Calculated properties

r²SCAN run on BaRhRuO6 (10-10) (P312), terminated by BaO2 over Ru and, on the other side, terminated by Rh over 2 O finished: mean E_surf = 1.11 J m-2, tensile surface stress averaged over both faces and all in-plane directions = -0.6 N/m